First-principles data

According to DFT-PBE, ordered AlP0.5Sb0.5 (P3m1) (at 2 GPa) has an electron effective mass of 0.17 electron masses. According to DFT (LDA), BeCdSSe (P3m1) has a volume of 20.1 Å³ per atom. According to DFT-PBEsol, CHfNZr (P3m1) has a phonon-limited resistivity at 300 K of 26.5 μΩ cm. According to PBE0@PBE, GaAlN2 (P4/mmm) (-1.5% uniaxial strain along [110]) has a calculated band gap of 3.11 eV.